Computed values

## γ-GaSe in R3m, -1% uniaxial strain along [1-100]
DFT-LDA results
E(ε) − E(0): 0.730 meV atom⁻¹
longitudinal stress in uniaxial tension (+) or compression (−): -0.927 GPa

## β-Sn in I41/amd, +3% uniaxial strain along [110]
optB88-vdW results
average DOS within approximately ±0.2 eV of the Fermi level: 0.525 states/eV per atom
mean Fermi speed: 12.15 10⁵ m/s
Drude plasma energy ħω_p averaged over directions: 8.781 eV
orientation-averaged ρλ product: 8.459 10⁻¹⁶ Ω m²
E(ε) − E(0): 3.493 meV atom⁻¹
longitudinal stress in uniaxial tension (+) or compression (−): 1.391 GPa